Calculated properties

Mg+Zr co-substituted rocksalt GaN (cation-site fractions: 25% Mg, 25% Zr) (stress-free, one quasi-random Ga24Mg12Zr12N48 cell) was studied in r2SCAN+rVV10 (remark: this method missed its lab check), where its total energy difference with respect to the wurtzite phase equals 202.7 meV per formula unit. diffusion of the Mo self-interstitial along the coincidence interface of tetragonal MoSi2(110) with β-Si3N4(0001) (matched at 3:1 surface cells, rotated by 29.9°, Si3N4 strained by 3.1% and 2.8%) was studied in r²SCAN (remark: this method missed its lab check; an idealized interface; metastable, as the host can rebuild around the defect), where its E_seg relative to the same defect in bulk MoSi2 (negative = bound) equals -7.43 eV. Al(CH3)2Br* → Al(CH3)Br* + CH3* on Al-terminated γ-TiAl(110) was studied in RPBE//rev-vdW-DF2 (remark: the saddle has no imaginary mode on a rigid slab), where its E_a from the adsorbed reactant equals 0.00 eV and its E_a,app (from the gas-phase reactant) equals -0.52 eV. Within scalar-relativistic Hartree-Fock, a pair of neutral He and Rb atoms in vacuum (lowest electronic state found, head-on collision, by centre-of-mass energy) (remark: not checked against measurements) is found to have a distance of closest approach r_0 at E = 1 eV of 1.996 Å, a distance of closest approach r_0 at E = 3 eV of 1.667 Å, a distance of closest approach r_0 at E = 10 eV of 1.308 Å, a distance of closest approach r_0 at E = 30 eV of 0.962 Å, a distance of closest approach r_0 at E = 100 eV of 0.644 Å and a distance of closest approach r_0 at E = 300 eV of 0.4308 Å. An O atom (bonded to 1 In and 2 Ga; 3.02 Å from the defect) at an O vacancy holding one H (charge +1; as H on metal; the missing O was bonded to 2 In, 1 Ga and 1 Zn; nearest metals Ga at 1.7 Å, In at 2.1 Å, In at 2.6 Å, Zn at 2.6 Å and Ga at 3.7 Å) in amorphous In-Ga-Zn-O (In:Ga:Zn = 1:3:2) was studied in HSE06 on r2SCAN geometries (remark: such values missed their lab check; a learned potential made the glass), where its C_Q (e²qQ/h) of ¹⁷O equals 4.23 MHz. Within r2SCAN-D4/SMD//B3LYP-D4, the aqueous cleavage of the Ti-N bond of Ti(OH)3-NHTi(OH)3 (a cluster model of the oxidised surface of a nitride of Ti) by acetic acid (3 further explicit waters, etchant at 1 mol/L, a path on which the metal first binds the new group) (remark: this method missed its lab check; includes the metal's uptake of water; the metal may hold too few waters; forms with a further bridge, which can be much lower, were left out) is found to have a free energy of the pre-reaction complex with respect to the isolated reactants at 25 °C of -27.9 kJ mol⁻¹, a Gibbs energy of activation Δ‡G for TS1 measured from the isolated reactants (formation of the Ti-O bond, 25 °C) of -9.7 kJ mol⁻¹, a Gibbs free energy of the intermediate (bond intact, new non-water ligand on the metal) relative to the separated reactants at 25 °C of -28.4 kJ mol⁻¹, a relative free energy of TS2 at 25 °C (Ti-N cleavage, separated reactants taken as zero) of -14.2 kJ mol⁻¹ and a Gibbs energy ΔG of the post-reactive complex relative to the reactants at infinite separation (25 °C) of -84.8 kJ mol⁻¹. Within r2SCAN+rVV10//rev-vdW-DF2, the reaction SiHCH3* → CH3* + SiH* on Si/Ti-terminated C54-TiSi2(131) (axes a < b < c) (remark: the same calculation in rev-vdW-DF2 missed its lab check) is found to have an E_a from the adsorbed reactant of 0.83 eV. The recoil ejection of Re from the surface of clean Re(0001) (kick along the outward normal to the Re atom, which has 9 Re-Re bonds to the surface and is outermost, 0.79 nm² cell at 0 K) was studied in RPBE on r2SCAN geometries (remark: the same calculation in r2SCAN missed its lab check on differences between elements' cohesive energies), where its unrelaxed removal energy of neutral Re (all atoms fixed) equals 9.57 eV. the formation of Rh(CH2CHCH2)2* and CH3CHCH2* from Rh(CH2CHCH2)3* and H* on the Si-terminated (011) facet of MnP-type RhSi (b < a < c setting) was studied in harmonic transition-state theory on rev-vdW-DF2 (remark: this method missed its lab check on barriers; the saddle is only one stage's, and another may be higher; the barrier may be too low, as DFT didn't follow the whole path; DFT didn't follow the whole path), where its log10 of the forward rate coefficient in s⁻¹ per surface site at 200 °C, for unit coverages of the reactants equals 2.9, its log10 of the forward rate coefficient in s⁻¹ per surface site at 300 °C, for unit coverages of the reactants equals 4.8, its log10 of the forward rate coefficient in s⁻¹ per surface site at 400 °C, for unit coverages of the reactants equals 6.1 and its lg(k_rev/s⁻¹) at 300 °C, site-normalised, unit coverages equals -13.4. Within harmonic transition-state theory on RPBE//rev-vdW-DF2, the reaction SiCl3N(CH3)2* → SiCl2N(CH3)2* + Cl* on Si-terminated ZrSi2(021) (axes c < a < b) is found to have a lg(k_rev/s⁻¹) at 300 °C, site-normalised, unit coverages of -3.9 and a log₁₀ of the surface reaction probability per collision from the gas phase at 300 °C of -16.0. Ca/Si co-substituted wurtzite AlN with cation-site fractions of 8.33% Ca and 8.33% Si (stress-free, one quasi-random Al40Ca4Si4N48 cell) was studied in r2SCAN+rVV10, where its average Born dynamical charge of N transverse to the c axis equals -2.57 e and its mean Z*_∥(N), parallel to c equals -2.70 e. a lone Ir adatom on an Ni-doped Ir(111) surface (1/4 of top-layer sites substituted) was studied in transition-state theory on RPBE with PBEsol's prefactor (remark: not checked against measurements; the added element's arrangement is assumed; the prefactor is assumed, and may be tenfold off), where its rate per path of the adatom exchange mechanism with a surface-layer atom at 25 °C equals 3.4e-11 s⁻¹, its rate per path of the adatom exchange mechanism with a surface-layer atom at 100 °C equals 1.4e-06 s⁻¹, its rate per path of the adatom exchange mechanism with a surface-layer atom at 250 °C equals 0.25 s⁻¹ and its rate per path of the adatom exchange mechanism with a surface-layer atom at 400 °C equals 200 s⁻¹. γ-brass Ni2Zn11 was studied in rev-vdW-DF2, where its d_min(Ni-Zn) equals 2.536 Å and its nearest-neighbor Zn-Zn distance equals 2.568 Å. Within rev-vdW-DF2, Si–Cl bond cleavage in SiCl* to form Si* and Cl* on Si-terminated PtSi(011) (axis convention b < a < c) is found to have a transition-state Si–Cl bond length for the bond being broken of 2.35 Å, a transition-state imaginary-mode wavenumber with immobile slab atoms, sign dropped of 94 cm^-1, a transition-state net Bader charge of the adsorbate of 0.11 e and a ZPE correction to the forward barrier of -0.02 eV. Within rev-vdW-DF2 on r2SCAN+rVV10 geometries, the reaction Zr-O + H2O → Zr-OH + H-O of one molecule with one Zr-O bond in vitreous ZrSiO4 (at one 2.12 Å bond picked as typical, with the attacked Zr bonded to 7 O, and the leaving O to 3 Zr at angles of 109° and 132° to the bond) (remark: barely checked against measurements; a learned potential made the glass; other bonds change too; probably about 0.2 eV too low, to judge by coupled cluster on molecules; the search is unsure in glasses with a metal; the attacked bond doesn't fully break; includes a lasting rearrangement of the glass) is found to have a TS energy (relative to the isolated molecule and bare glass) of 1.05 eV. Within HISS, silicon dangling bond with two Si neighbors and one O neighbor, near the interface between Si(001) and Al2O3 (0.6 Å into the Si from interface 1, the upper (001) face of Si against Al2O3, total charge +1, reaction: Si-H + H in a bond of the channel → bare Si + H2) (remark: one path at one site in one model; an end point may not be fully relaxed; more than one step, with one saddle converged; the same calculation in HSE06 missed its lab check) is found to have an energy of the transition state with respect to a lone neutral dangling bond, a free H2 molecule and a hole at the Si VBM of 0.20 eV.